Computed values

When aqueous [Mn(NH3)2(H2O)4]³⁺ (octahedral, quintet) is calculated with B3LYP-D4/C-PCM with 12 explicit outer waters, the mean bond length from Mn to ammonia is 2.027 Å, the mean bond length from Mn to water is 2.107 Å, the number of hydrogen bonds donated to the outer waters is 12 and the number of hydrogen bonds accepted from the outer waters is 3.
We ran HSE06 on N migration by the interstitial mechanism in 4H-SiC (P63mc) (path: the lowest for long-range travel within one plane, charge 0) (remark: a rival form or path lies close; the supercell may bias an open shell's anisotropy; not checked against measurements) and found that its slope of the migration barrier with tensile biaxial strain in the (001) plane is -39 meV/%, its slope of the migration barrier with tensile strain under uniaxial stress along [100] (minimum over orientations) is -78 meV/% and its slope of the migration barrier with tensile strain under uniaxial stress along [100] (maximum over orientations) is 107 meV/%.
When the H-transfer step from adsorbed CHCC(C)CHCHC to the Ir(211) surface, CHCC(C)CHCHC* → CCHCHC(C)CC* + H* is calculated with r²SCAN+rVV10//rev-vdW-DF2 (remark: not checked against measurements), the reaction energy (each species adsorbed separately) is -0.10 eV.
When the reaction O-H* + Ru(EtCp)2 → O-Ru(EtCp)* + EtCpH (Ru(EtCp)2 = bis(ethylcyclopentadienyl)ruthenium) at a full inhibitor layer of pivalic acid (bound by tBuCOOH + OH* → C5H9O2* + H2O; 2.8 per nm²), less one molecule per cell, on amorphous SiO2 surface bearing 4.1 OH groups per nm² (1.45 nm² supercell) is calculated with HSE06-D3(BJ)//r²SCAN+rVV10 (remark: not checked against measurements; one patch of a glass that a learned potential made; the separated products may be too high; the slab has a lower form), the reaction energy (from the separated reactants to the separated products) is 1.95 eV.
We ran r²SCAN on fcc Rh Σ11 (113)[1-10] symmetric tilt grain boundary containing C solute (preferred interstitial site, areal solute density 1/0.84 nm⁻²) (remark: this method missed its lab check) and found that its segregation energy from an interstitial site in bulk Rh (negative if bound) is -0.30 eV.
We ran ωB97M-V without VV10//ωB97X-D3(BJ) on gaseous SnBr3I (name: tribromoiodotin) (remark: not checked against measurements) and found that its mean static electronic polarizability is 20.8 Å³.
We ran r²SCAN+rVV10 on the band of the symmetric N-H stretch of weakly hydrogen-bonded NH2 bonded to Al (6 modes per cell) at the reacting site before the step N-H* + HfCl4 → N-HfCl3* + HCl on AlN(10-10), with one NH2 on each top Al and one H on each top N (0.9 nm² cell) and found that its harmonic wavenumber (intensity-weighted mean) is 3444 cm-1 and its harmonic wavenumber with D in place of H is 2496 cm-1.
When a Zn atom (bonded to 4 O; 3.84 Å from the defect) (the higher in coupling of 2 such) at an O vacancy holding one H (charge -1; as H on metal; the missing O was bonded to 2 Ga and 1 Zn; nearest metals Ga at 1.8 Å, Zn at 2.0 Å, Ga at 2.4 Å, Zn at 2.5 Å and Zn at 3.1 Å) in amorphous 1:3:6 indium-gallium-zinc oxide is calculated with HSE06 on r²SCAN geometries (remark: such values missed their lab check; a learned potential made the glass; it may ionize in a larger cell; metals trap two of the electrons, and in HSE06 such forms are almost never as stable as charge +1; the sign means little, as η is near 1), the quadrupole coupling C_Q of ⁶⁷Zn is -18.6 MHz.
We ran r²SCAN with HSE06 band edges on tantalum in an interstitial position (Ta_i) in hafnium dioxide (HfO2) (Pca2_1) (remark: a lower state may be missing; a further charge may be stable) and found that its highest stable charge is 5 e and its lowest stable charge is -1 e.
When gaseous AlH2(NEtMe) (name: (ethylmethylamido)dihydridoaluminium) is calculated with B2GP-PLYP-D3(BJ)//ωB97X-D3(BJ) (remark: not checked against measurements; the ion is at best metastable), the adiabatic electron affinity is -0.13 eV and the anion vertical detachment energy is 0.53 eV.
We ran r²SCAN on a substrate-free layer, 0.74 nm thick, parallel to the (100) plane of rhodium aluminide (RhAl) (Pm-3m) (5-layer slab, Al-terminated on both sides) (remark: not checked against measurements; magnetic here, unlike the bulk, perhaps spuriously) and found that its excess energy over the bulk crystal (0 K, surplus atoms referred to Al metal) is 0.369 eV/atom and its excess energy per nominal surface area (0 K, surplus atoms referred to Al metal) is 1.67 J/m².
When a C atom (bonded to 3 H and N; one of 4 alike) of gaseous bis(1-dimethylamino-2-methyl-2-propoxo)tin (Sn(dmamp)2) (isolated, in vacuum) is calculated with r²SCAN ΔSCF on r²SCAN+rVV10 geometries, the core-level C 1s binding energy (from the vacuum level, calibrated to one measured line) is 290.94 eV, the core-level C 1s binding-energy shift (relative to C bonded to 4 H in gaseous CH4) is 0.10 eV, the initial-state part of the C 1s shift (relative to C bonded to 4 H in gaseous CH4) is 1.03 eV and the final-state (screening) part of the C 1s shift (relative to C bonded to 4 H in gaseous CH4) is -0.93 eV.